First-principles data

clean NiAl(110), surface Ni atom (bonded to 6 Al and 4 Ni, and to C of the adsorbate; 0.1 Å below the adsorbate-free surface's top heavy atom) beside intact adsorbed CF3COOH, areal coverage of 1.08 per square nanometer by r2SCAN on r2SCAN+rVV10 geometries → net Bader charge of the nickel atom in the ground state -1.35 e, Bader atomic charge q(Ni) in the core-hole final state, hole charge counted -0.70 e
TaSi2 (space group P6222), Ni migration by the interstitial mechanism by r2SCAN → net atomic charge of Ni from Bader analysis, lowest-energy state -2.22 e, magnetic moment of Ni in the lowest-energy state 0.0 μB, defect relaxation volume in the ground state 15.5 Å^3, nearest nickel-silicon separation in the lowest-energy state 2.07 Å, nearest nickel-tantalum separation in the lowest-energy state 2.66 Å
interstitial Ni atom in amorphous hydrogenated silicon nitride, a-SiN:H, containing 20 at.% H, charge state q = 0, arithmetic mean over cells by r2SCAN (remark: the glass is a bond-switching model) → atoms-in-molecules charge of Ni at the migration TS 0.06 e, net spin moment at the migration saddle point 0 μB, first-neighbor distance of Ni at the saddle point for migration 1.70 Å, E_strain(TS) of the amorphous host, migration 1.22 eV
single Ni atom on freestanding monolayer 1H-MoS2 with a V_Mo defect, where the adatom comes to rest by r2SCAN+rVV10 → QTAIM charge of Ni 0.59 e, Hirshfeld spin population of Ni, N↑ − N↓ 0.00 μB, total magnetic moment 0 μB, shortest nickel–sulfur distance 2.20 Å, shortest nickel–molybdenum distance 2.78 Å
tantalum(IV) carbide (space group #225), Ni_i diffusion by r2SCAN → net atomic charge of Ni from Bader analysis, lowest-energy state 0.02 e, magnetic moment of Ni in the lowest-energy state 0.0 μB, defect relaxation volume in the ground state 14.9 Å^3, nearest nickel-carbon separation in the lowest-energy state 1.95 Å, nearest nickel-tantalum separation in the lowest-energy state 2.27 Å
pristine NiSi(010) in the Pnma setting with b as the smallest lattice parameter, surface Ni atom (bonded to H and 5 Si, and to Si of the adsorbate; 0.2 Å above the adsorbate-free surface's top heavy atom) beside intact adsorbed SiH4, areal coverage of 0.89 per square nanometer by r2SCAN on r2SCAN+rVV10 geometries (remark: the thin slab distorts; the surface is metastable, as it has a lower form; at best metastable, as a reacted form is lower) → net Bader charge of the nickel atom in the ground state -0.21 e, Bader atomic charge q(Ni) in the core-hole final state, hole charge counted 0.11 e
Ni adatom on freestanding 1T-PtSe2 (monolayer) with an isolated Pt vacancy, relaxed adsorption geometry, approach from above by r2SCAN+rVV10 → QTAIM charge of Ni 0.35 e, Hirshfeld spin population of Ni, N↑ − N↓ 0.00 μB, total magnetic moment 0 μB, shortest nickel–selenium distance 2.11 Å, shortest nickel–platinum distance 2.55 Å
one nickel atom on an unsupported 1T-phase HfS2 monolayer with one sulfur vacancy on the upper side, as adsorbed, bottom-side approach by r2SCAN+rVV10 → QTAIM charge of Ni 0.00 e, Hirshfeld spin population of Ni, N↑ − N↓ 0.00 μB, total magnetic moment 0 μB, shortest nickel–sulfur distance 2.15 Å, shortest nickel–hafnium distance 2.66 Å
additional nickel atom in the amorphous Si3N4 matrix, defect charge 0, energetically preferred site of each cell, arithmetic mean over cells by r2SCAN (remark: a learned potential made the glass; the guest binds to a flaw of the glass in some cells) → QTAIM charge of Ni 0.23 e, total magnetic moment 0.5 μB
an extra Ni atom in hydrogenated amorphous silicon carbonitride (SiCN:H) with 39% H, charge +2, mean over cells' lowest sites by r2SCAN (remark: the glass is a bond-switching model) → QTAIM charge of Ni 0.85 e, total magnetic moment 1 μB
an extra Ni atom in amorphous Al2O3, charge -1, mean over cells' lowest sites by r2SCAN (remark: a learned potential made the glass) → QTAIM charge of Ni -0.59 e, total magnetic moment 1 μB
tantalum(III) nitride (space group #187), nickel in an interstitial position (Ni_i) by r2SCAN → q_Bader(Ni) -0.38 e, local magnetic moment on Ni 0.0 μB, defect relaxation volume 13.1 Å^3, closest Ni-N contact 1.85 Å, closest Ni-Ta contact 2.34 Å
one Ni atom on free-standing monolayer 1T-SnS2 with two S vacancies, one in each face and as close as they can be, where it lands by r2SCAN+rVV10 → QTAIM charge of Ni 0.08 e, Hirshfeld spin population of Ni, N↑ − N↓ 0.00 μB, total magnetic moment 0 μB, shortest nickel–sulfur distance 2.25 Å, shortest nickel–tin distance 2.44 Å
WC (space group P-6m2), interstitial Ni by r2SCAN → q_Bader(Ni) -0.33 e, local magnetic moment on Ni 0.0 μB, defect relaxation volume 12.8 Å^3, closest Ni-C contact 1.83 Å, closest Ni-W contact 2.33 Å
Ni adatom on free-standing graphene with a divacancy having 4 edge C atoms substituted by O, where the adatom comes to rest by r2SCAN+rVV10 → QTAIM charge of Ni 0.81 e, shortest nickel–oxygen distance 1.93 Å
elemental tantalum (space group #229), nickel diffusion by exchange with a vacancy, occupying the Ta lattice site, associated with a missing Ta atom by r2SCAN → Bader charge on Ni at the saddle point -0.73 e, magnetic moment of Ni at the transition state 0.4 μB, relaxation volume ΔV_rel at the transition state -12.8 Å^3, closest Ni-Ta contact in the saddle-point configuration 2.71 Å